We ran r2SCAN+rVV10 with HSE06 band edges on the ZrMo2O8(20-1)/Si(111) interface, coincidence cell 2 and found that its valence-band offset (ZrMo2O8 minus Si) is -3.12 eV and its conduction-band offset (ZrMo2O8 minus Si) is 0.0904 eV.

When Er2O2Se(01-11) grown on CsN3(112) is calculated with r2SCAN+rVV10, the work of separation W_sep is 0.503 J m-2, the minimum interfacial distance is 2.46 angstrom and the potential step due to the interface dipole is 2.04 eV.

When P21/m TiS3(001) on Fm-3m PbTe(100) is calculated with r2SCAN+rVV10, the work of separation W_sep is 0.385 J m-2, the minimum interfacial distance is 3.65 angstrom and the potential step due to the interface dipole is 0.342 eV.

We ran r2SCAN+rVV10 with HSE06 band edges on Pd(110) on top of Bi2In4S9(001) (remark: this method failed a lab check: a barrier's change between two metals on one substrate) and found that its electron injection barrier is 0.875 eV and its hole injection barrier is 1.43 eV.